DFT results

compound & case & method & remark & result \\
\hline
A-type La2O3 & (N_O + F_O) complex, charge 0, on the O site with 6 La at 2.73 Å and the O site with 4 La at 2.37 to 2.45 Å, atom: F with 6 La at 2.75 to 2.87 Å, 5 O at 3.03 to 3.08 Å and 1 N at 3.18 Å, part of the defect & PBEsol ΔSCF on r2SCAN geometries & such values missed their lab check, which had only other elements & ΔEB(F 1s) relative to F_O (q = +1) -0.16 eV \\
pristine β-Si3N4(0001) & F atom (in F4Mo; bonded to Mo, and to Si of the surface) of reacted MoF6 (split into F3Mo (on N) and 3 × F (on Si)), coverage 0.67 per nm² & HSE06 ΔSCF on r2SCAN+rVV10 geometries & not checked against measurements; the surface is metastable, as it has a lower form; other products may be lower & F 1s core-electron binding energy shift (ΔCEBE) relative to F bound to Mo in an isolated MoF6 molecule -0.61 eV \\
p(2×2) asymmetric-dimer reconstruction of clean Ge(100) & F atom (bonded to C; F-C 1.37 Å; one of 4 alike) of intact adsorbed hexafluorobutadiene, coverage 0.78 per nm² & HSE06 ΔSCF on r2SCAN+rVV10 geometries & not checked against measurements & F 1s binding energy shift with respect to the F–C (1.31 Å) F of the free C4F6 molecule -3.76 eV \\
bare monoclinic ZrO2(-111) & F atom (bonded to C; one of 3 alike) of intact adsorbed CF4, coverage 0.75 per nm² & HSE06 ΔSCF on r2SCAN+rVV10 geometries & not checked against measurements & F 1s core-electron binding energy shift (ΔCEBE) relative to F bound to C in an isolated CF4 molecule -0.24 eV \\
gaseous sulfur hexafluoride (SF6) & F atom (bonded to S; one of 6 alike), isolated molecule & all-electron r2SCAN ΔSCF on r2SCAN+rVV10 geometries & - & F 1s core-electron binding energy shift (ΔCEBE) relative to F bound to H in an isolated HF molecule 0.56 eV \\
amorphous SiO2 surface with OH at an areal density of 4.1 nm⁻² & F atom (in F3Nb; bonded to Nb; one of 3 alike) of the adsorbed product of the step O-H* + O-NbF4* → (O)2NbF3* + HF (earlier: NbF5 monomer binds at O-H and loses F as HF), coverage 0.69 per nm² & PBEsol ΔSCF on r2SCAN+rVV10 geometries & not checked against measurements; one small patch, and a learned potential made the glass; the surface is metastable, as it has a lower form; the product may have lower forms & F 1s binding energy shift with respect to the mean F bonded to Nb in the free NbF5 molecule (5 atoms) -1.93 eV \\
bare, unpassivated (001) surface of the monoclinic polymorph of HfO2 & F atom (in BF2; bonded to B, and to Hf of the surface) of reacted BF3 (split into BF2 (on Hf and O) and F (on Hf)), coverage 0.95 per nm² & r2SCAN ΔSCF on r2SCAN+rVV10 geometries & not checked against measurements; the surface is metastable, as it has a lower form; other products may be lower & F 1s core-electron binding energy shift (ΔCEBE) relative to F bound to B in an isolated BF3 molecule -2.76 eV; initial-state contribution to the fluorine 1s chemical shift from fluorine bonded to boron in BF3 vapour -0.22 eV; F 1s core-level shift minus its initial-state part, relative to F bonded to B in gas-phase BF3 -2.54 eV \\
bare MgO(100) & F atom (bonded to B, and to Mg of the surface; one of 2 alike) of intact adsorbed BF3, coverage 0.71 per nm² & HSE06 ΔSCF on r2SCAN+rVV10 geometries & not checked against measurements & F 1s core-electron binding energy shift (ΔCEBE) relative to F bound to B in an isolated BF3 molecule -3.93 eV \\
rutile (TiO2) & (V_O + F_O) complex, charge +3, atom: F with 3 Ti at 2.07 to 2.17 Å and 3 O at 2.59 to 2.65 Å, part of the defect & HSE06 ΔSCF on r2SCAN geometries & such values missed their lab check, which had only other elements & ΔEB(F 1s) relative to F_O (q = +1) 0.13 eV \\
clean (001) face of TiSi2 in the C54 structure & F atom (bonded to C, and to Ti of the surface; F-C 1.57 Å, F-surface Ti 2.10 Å; one of 2 alike) of intact adsorbed hexafluorobutadiene, coverage 0.64 per nm² & RPBE ΔSCF on r2SCAN+rVV10 geometries & not checked against measurements; the thin slab distorts; the surface is metastable, as it has a lower form; at best metastable, as a reacted form is lower & ΔEB(F 1s) + Φ(adsorbate-free surface), relative to the average over 2 F bonded to C in gaseous C4F6 -4.92 eV \\
Si(100)-(2×1) with the dangling bond of every dimer atom saturated by one F & F atom (bonded to Si of the surface) of reacted hexafluorobutadiene (split into C4F5 (on Si) and F (on Si)), coverage 0.85 per nm² & PBEsol ΔSCF on r2SCAN+rVV10 geometries & not checked against measurements; other products may be lower & F 1s binding energy shift with respect to the F–C (1.35 Å) F of the free C4F6 molecule -1.51 eV \\
(100) surface of Si0.5Ge0.5 with each dimer capped by OH at silicon and H at germanium, the groups alternating sides along the row & F atom (in C4F6; bonded to C; F-C 1.31 Å; one of 3 alike) of reacted hexafluorobutadiene (inserted into a surface Ge-Si bond), coverage 0.82 per nm² & HSE06 ΔSCF on r2SCAN+rVV10 geometries & not checked against measurements; one random arrangement of the alloy; other products may be lower; less sure, as electrons probably drifted into a level that the hole pulls down & F 1s binding energy shift with respect to the mean F bonded to C in the free C4F6 molecule (6 atoms) -1.42 eV \\
AlN(10-10) slab with each top Al terminated by a single NH2 and each top N by a single H & F atom (in F5W; bonded to W; accepting an H bond from N) of reacted WF6 (split into F5H2NW (with NH2 from the slab, on N) and F (on Al)), coverage 1.08 per nm² & PBEsol ΔSCF on r2SCAN+rVV10 geometries & not checked against measurements; other products may be lower & F 1s core-electron binding energy shift (ΔCEBE) relative to F bound to W in an isolated WF6 molecule -3.71 eV \\
pristine β-Ga2O3(010) & F atom (bonded to 2 Ga of the surface) of reacted SiF4 (split into F3Si (on Ga and O) and F (on Ga)), coverage 0.73 per nm² & PBEsol ΔSCF on r2SCAN+rVV10 geometries & not checked against measurements; the surface is metastable, as it has a lower form; other products may be lower & F 1s core-electron binding energy shift (ΔCEBE) relative to F bound to Si in an isolated SiF4 molecule -3.15 eV \\
bare, unpassivated (10-10) GaN & F atom (bonded to Ga of the surface; F-surface Ga 1.75 Å) of reacted SF6 (split into F3S (on N), F (on N) and 2 × F (on Ga)), coverage 1.01 per nm² & r2SCAN ΔSCF on r2SCAN+rVV10 geometries & not checked against measurements; other products may be lower & F 1s core-electron binding energy shift (ΔCEBE) relative to F bound to S in an isolated SF6 molecule -6.40 eV; initial-state contribution to the fluorine 1s chemical shift from fluorine bonded to sulfur in SF6 vapour -4.20 eV; F 1s core-level shift minus its initial-state part, relative to F bonded to S in gas-phase SF6 -2.20 eV \\
O(2×2)/Ru(0001) surface with hcp-site O at 1/4 ML coverage & F atom (bonded to C; one of 6 alike) of intact adsorbed hexafluorobutadiene, coverage 0.99 per nm² & r2SCAN ΔSCF on r2SCAN+rVV10 geometries & not checked against measurements; at best metastable, as a reacted form is lower; a bond of the surface opens & ΔEB(F 1s) + Φ(adsorbate-free surface), relative to the average over 6 F bonded to C in gaseous C4F6 -3.87 eV; initial-state part of the F 1s shift (relative to F bonded to C in gaseous C4F6, a mean over 6 such atoms, after adding the adsorbate-free surface's work function) -1.05 eV; final-state (screening) part of the F 1s shift (relative to F bonded to C in gaseous C4F6, a mean over 6 such atoms, after adding the adsorbate-free surface's work function) -2.82 eV \\